Computed values

Task: estimate the HISS result for an O vacancy (VO) in monoclinic HfO2 (O site, CN = 3 (Hf), d_avg = 2.08 Å, M = 1 μB (q = +1), 0 μB (q = 0), metastable at q = 0) (remark: such values missed their lab check).
Answer: vertical optical emission energy, conduction band to defect, charge +1 before capture 0.75 eV and vertical photoionization energy for electron emission from charge state 0 2.96 eV

Q: What does HSE06 on r2SCAN+rVV10 geometries give for a free-standing (111) film of 4 cation layers cut from monoclinic (P21/c) ZrO2 (bare) (remark: not checked against measurements; the k-mesh can miss a band edge)?
A: The EA (bulk band edge, mean of both faces) is 2.70 eV.

Task: estimate the r2SCAN+rVV10 on r2SCAN geometries result for the recoil ejection of O from the surface of initially bare TiN(100), then modified (N replaced by 2 O: 5.6 per nm²) (T = 0 K, cell area A = 0.71 nm², outward recoil ⊥ surface, O bound to 2 substrate Ti atoms, height −0.02 Å relative to the topmost atom) (remark: not checked against measurements).
Answer: energy to remove a neutral O atom to infinity without relaxation 8.38 eV

Task: estimate the r2SCAN result for the Al-Al pair (Al on Ru's site) in Ru (space group P63/mmc) (96-site supercell) (remark: this method missed its lab check on indium's pairs in Cu and Ag; the interaction reaches far, so further shells and periodic images may matter).
Answer: E_bind for the most energetically favourable geometry found (positive if bound) 0.098 eV

Q: What does PBE0-D3(BJ)//ωB97X-D3(BJ) give for the abstraction TiBr4(g) + SiCl3(g) → TiBr3(g) + SiBrCl3(g) (remark: the same calculation in ωB97M-V missed its lab check on transition metals' reaction enthalpies)?
A: The enthalpy change from reactants to products at 298 K is -75.6 kJ/mol.

Task: estimate the PBEsol ΔSCF on HSE06 geometries result for a Si atom (bonded to 4 Si at 2.32 to 2.35 Å; 1.9 Å into the Si from the interface) in a stack of (001) silicon with a nitrided SiO2 dielectric (remark: atoms' shifts narrowly missed their lab check; one small model of the interface; the frozen core made Si's shifts 12% too large in test molecules).
Answer: Si 2p core-level shift with respect to the mean binding energy in the silicon interior -0.15 eV, Si 2p XPS shift (initial-state part, referenced to the average peak position inside the Si) -0.28 eV and Si 2p final-state shift vs. the mean BE inside the Si layer 0.13 eV

Q: What does HISS give for an N-vacancy defect near the interface of pseudomorphically strained Al0.25Ga0.75N on GaN(0001) (6.1 Å into Al0.25Ga0.75N from interface 1, the Ga-polarity (0001) surface of GaN adjoining Al0.25Ga0.75N, 1 Al + 3 Ga first neighbours) (remark: one site in one model; a metastable level in HSE06; the same calculation in HSE06 missed its lab check)?
A: The thermodynamic charge transition level ε(+3/+2) referenced to the GaN valence band maximum is 0.96 eV and the thermodynamic charge transition level ε(+2/+1) referenced to the GaN valence band maximum is 0.91 eV.

Task: estimate the ωB97M-V/SMD//B3LYP-D4 result for the aqueous Si(NH2)(OH)2-OSiH3 + HF + H3O⁺ reaction (Si–O cleavage, silicon oxynitride cluster model) (3 extra explicit H2O, [preassociated etchant] = 1 M, associative mechanism) (remark: this method missed its lab check; the change with temperature is unreliable; probably overstates the barrier, as another protonated group would leave first).
Answer: ΔG‡(80 °C, largest rise from reactants or any earlier minimum) 42.9 kJ/mol and log10 of the reaction rate per bond in 1/s from the Eyring equation at 80 °C with the preassociated etchant complex at 1 M 6.5

Q: What does ωB97X-D3(BJ) give for gaseous Ir(SiH3) (name: (silyl)iridium)?
A: The zero-point vibrational energy is 0.667 eV, the lowest harmonic wavenumber ν̃_min is 374 1/cm and the highest harmonic vibrational frequency is 2194 1/cm.

Q: What does r2SCAN on HSE06 geometries give for a Hf vacancy (VHf) in HfSiO4 (space group I41/amd) (charge -3, spin 1/2, about Cs symmetry, nucleus: O with 1 Si at 1.69 Å and 1 Hf at 2.35 Å, with the most spin) (remark: this charge is never the stable one; in a test radical the isotropic part was over 25% off the all-electron value)?
A: The isotropic ¹⁷O hyperfine constant A_iso is -84.2 MHz and the ¹⁷O dipolar hyperfine coupling T (A∥ = a_iso + 2T) is -117 MHz.

Task: estimate the r2SCAN result for Si (space group Fd-3m) (in compression along [110], other stresses relaxed).
Answer: [001] lateral strain at a longitudinal compressive strain of 12% 3.4 %, [001] lateral strain at a longitudinal compressive strain of 14% 3.7 %, [001] lateral strain at a longitudinal compressive strain of 15% 3.7 % and [001] lateral strain at a longitudinal compressive strain of 16% 3.7 %

Task: estimate the r2SCAN result for an O atom (bonded to 2 In and 1 Zn; 1.82 Å from the defect) at interstitial H (charge -1; as a hydroxyl; nearest metals In at 2.5 Å, In at 2.5 Å, In at 2.7 Å, Zn at 2.8 Å and Zn at 2.8 Å) in amorphous InGaZnO4 (cooled at 3 K/ps) (remark: such values missed their lab check; a learned potential made the glass; it may ionize in a larger cell; metals trap two of the electrons, and in HSE06 such forms are almost never as stable as charge +1; includes a lasting rearrangement of the glass).
Answer: C_Q (e²qQ/h) of ¹⁷O 2.95 MHz and asymmetry parameter η of the electric field gradient tensor 0.57